Simulation summary

transition-state theory on rev-vdW-DF2//r2SCAN+rVV10 gives the reaction O-H* + O-Ta(NMe2)4* → (O)2Ta(NMe2)3* + HNMe2 (later ligand exchange; following O-H* + Ta(NMe2)5 → O-Ta(NMe2)4* + HNMe2; the grafted Ta is bonded to two O of the surface) on a-InGaZnO₄ surface, OH coverage 6.9 nm⁻² (1.16 nm² surface cell) (remark: r2SCAN+rVV10 missed its lab check on barriers; a higher saddle may lie on the way; one patch of a glass that a learned potential made; the products lie above the transition state) a log10 of the rate constant of crossing the barrier in s⁻¹ (100 °C) of 0.1, a log10 of the rate constant of crossing the barrier in s⁻¹ (200 °C) of 2.6, a log10 of the rate constant of crossing the barrier in s⁻¹ (300 °C) of 4.3 and a log10 of the rate constant of crossing the barrier in s⁻¹ (400 °C) of 5.4.